Computed values

Task: estimate the DFT (PBEsol) result for Ta<sub>2</sub>HfCaO<sub>8</sub> (space group P2) (remark: doubtful).
Answer: mean electron effective mass 2.13 m_e